DFT results

At the PET-OMat-S (machine-learned potential) level, the (11-20) facet of YLa (R3m) (t_film = 3.7 Å) shows a surface energy of 0.95 J/m2. According to r2SCAN, the (0 0 1) facet of indium monoantimonide (InSb) (Pa-3) (t_film = 7.9 Å) has an electron affinity of 3.95 eV. In experiments on InSb (cubic, F-43m), the electron affinity is 4.59 eV.